Computed values

- KMnO(PO4) in Pna21, element: O: r2SCAN+U energy to create one oxygen vacancy on a crystal facet 0.88 eV
- zircon ThGeO4: r²SCAN density 7.09 g/cc, signed distance to the hull of all other phases (positive above) -9 meV/atom, E_coh 6.55 eV atom⁻¹ [experimental value: density 7.16 g/cm³ (zircon (β), X-ray density)]
- Hf2CSb2 in P-3m1, (0001) surface: r²SCAN surface formation energy 0.1 J/m2
- Mn2FeNi6Ir3 in P-3m1: r²SCAN atomic volume 12 Å³ per atom